DFT results

cubic TaN (100)/CuAlSe2 (110) interface
functional: r²SCAN+rVV10
minimum interfacial distance: 1.83 Å
interface dipole potential step ΔV: -1.66 eV

Tm/β-Ga2O3 (-201)
functional: r2SCAN
interfacial energy: -5.91 J m-2